At the r2SCAN level, Ta₂FeO₆ (#136) shows a density of 8.21 g/cm³, an energy above competing phases of -14 meV/atom and a cohesive energy of 6.92 eV/atom. When Ta2FeO6 (P42/mnm) is measured, the density is 7.9 g/cm³ (tapiolite, 298 K).
At the r2SCAN level, NdP₅ (#11) shows a density of 3.84 g/cm³ and an energy above competing phases of -32 meV/atom.
According to r2SCAN, SnNaF₅ (#15) has a density of 3.59 g/cm³, an energy above competing phases of 0 meV/atom and a cohesive energy of 4.07 eV/atom.
According to r2SCAN, Sc₅S₂ (#15) has a density of 3.38 g/cm³, an energy above competing phases of 95 meV/atom, a cohesive energy of 4.84 eV/atom and a states at Fermi level of 0.83 per eV per atom.
According to r2SCAN, RuAl12 (Im-3) has a density of 3.39 g/cm³, an energy above competing phases of 5 meV/atom, a cohesive energy of 3.98 eV/atom and a states at Fermi level of 0.26 per eV per atom.
According to r2SCAN, NiAs-type SnIr has a density of 13.30 g/cm³, an energy above competing phases of -20 meV/atom, a cohesive energy of 5.45 eV/atom and a states at Fermi level of 0.37 per eV per atom.
According to r2SCAN, Cu₇Zr₂ (#12) has a density of 8.42 g/cm³, an energy above competing phases of 6 meV/atom, a cohesive energy of 4.46 eV/atom and a states at Fermi level of 0.64 per eV per atom.
According to r2SCAN, MgAg₂GeTe₄ (#121) has a density of 5.34 g/cm³, an energy above competing phases of 15 meV/atom and a cohesive energy of 2.87 eV/atom.